1. orthorhombic YBC (Cmcm): r²SCAN volumetric mass density 4.76 g cm⁻³, E_compound − E_competing phases 55 meV atom⁻¹, DOS(EF) 0.19 per eV per atom
2. tetragonal Bi4Ba3I2 (I4/mmm): r2SCAN+rVV10 atomic volume 39.3 Å³/atom
3. trigonal AlSiCN (P3m1): r2SCAN+D4 effective mass of electrons 0.46 m_e
4. Cs2RbNa2H5 (I4/mmm): r2SCAN+rVV10 atomic volume 23.0 Å³/atom
5. rhombohedral NbTe2 (niobium ditelluride) (R-3m): r2SCAN+rVV10 (remark: the magnetic order is undecided) total magnetic moment per atom 0.00 μ_B/atom
6. 1T-platinum ditelluride: PBEsol with the coupling to phonons electronic specific heat coefficient γ 4.20 mJ/(mol K²)
7. monoclinic Zn2Rb2TeS4 (C2/m): r2SCAN, of the electrons alone, at long wavelengths optical birefringence 0.685, index of refraction (n) 2.285
8. cubic ordered Hf0.5Zr0.5Tc (Fm-3m): r²SCAN intrinsic coherence length ξ0 from r²SCAN 2554 nm, λL (clean limit, r2SCAN) 32 nm, r2SCAN product λ⟨ω²⟩ of EPC constant and mean square phonon frequency 142 meV², logarithmically averaged phonon energy ħω_log 17.6 meV
9. tetragonal Fe2CaP2 (I4/mmm): GGA-PBE E_f -0.87 eV per atom
10. orthorhombic CuY2 (Pnma): r²SCAN E_f -0.16 eV per atom
11. tetragonal InCuPt2 (P4/mmm): r²SCAN volumetric mass density 15.38 g cm⁻³, E_compound − E_competing phases 81 meV atom⁻¹, cohesive energy (E_coh) 4.77 eV per atom, DOS(EF) 0.25 per eV per atom
12. hexagonal Al2GaY5Si7 (P-6m2): r²SCAN total magnetic moment per atom 0.00 μ_B/atom
13. cubic PtPd3Sc4 (Im-3m), wavelength: 633, thickness: 10: GGA-PBEsol average C_abs/V of a small sphere in water (λ = 400–700 nm) 27.9 μm² per μm³, average C_abs/V of a small sphere in water (λ = 700–1350 nm) 6.6 μm² per μm³, ⟨ε2^inter⟩ (λ = 800–2500 nm) 13.4
14. celestine (SrSO4) (Pnma): r²SCAN volumetric mass density 3.96 g cm⁻³, E_compound − E_competing phases -324 meV atom⁻¹, cohesive energy (E_coh) 5.11 eV per atom; vs observed: density 3.98 g/cm³ (celestine)
15. tetragonal AuCl (gold(I) chloride) (I41/amd): r2SCAN+rVV10 total magnetic moment per atom 0.00 μ_B/atom
16. Rh2PtSn (P4/mmm): r²SCAN atomic volume 15.5 Å³/atom
17. rhombohedral Y2AsS (R-3m): r²SCAN phonon-limited resistivity at 300 K along the most conductive direction (r2SCAN) 16.41 μΩ-cm, ρ_max/ρ_min over crystal directions in r2SCAN 1.15, phonon contribution to the resistivity at 77 K (Ziman formula, r2SCAN meta-GGA) 2.54 μΩ-cm, temperature coefficient of resistivity (TCR) due to electron-phonon scattering at 300 K, calculated with r2SCAN 0.37 % per K, Drude relaxation time at 300 K (r2SCAN) 10.9 fs, plasma energy ħω_p (r2SCAN) 5.00 eV
18. orthorhombic ZnPdCa (Pnma): r²SCAN spin polarization of the current (negative for minority spin) 0.0 %, plasma frequency anisotropy ωp,max/ωp,min 1.19
19. Ba3PdGa5 (P-62m): GGA-PBEsol calculated VBM–CBM gap 0.00 eV
20. CdP4 (P21/c): HSE calculated minimum direct energy gap 1.21 eV; vs observed: band gap 1.0 eV (monoclinic)
21. rhombohedral Y2SiI2 (R-3m): rev-vdW-DF2 total magnetic moment per atom 0.00 μ_B/atom
22. TlAgI2 (I4/mcm): r2SCAN+rVV10 E_f -0.51 eV per atom
23. MoSi2-type Ti2Zn (I4/mmm): r²SCAN atomic volume 16.1 Å³/atom
24. orthorhombic perovskite yttrium indium oxide: r²SCAN E_f -2.82 eV per atom